O vacancy with 2 added H atoms near the amorphous HfO2/amorphous SiO2 interface, 1.5 Å into the amorphous SiO2 from interface 1 by r²SCAN (remark: one site in one model; a metastable level in HSE06; includes a wider rearrangement of the stack; the same calculation in HSE06 missed its lab check) => transition level above valence band of amorphous HfO2 (+1/0) 1.41 eV
interstitial O near the a-HfO2/a-Al2O3 interface, 5.5 Å into the amorphous Al2O3 from interface 1, bonded to 1 Al + 1 O at charge +1, bonded to 3 Al at charge -2 by r²SCAN (remark: one site in one model; a metastable level in HSE06; not converged with the cell's size; the same calculation in HSE06 missed its lab check) => transition level above valence band of amorphous HfO2 (-1/-2) 1.02 eV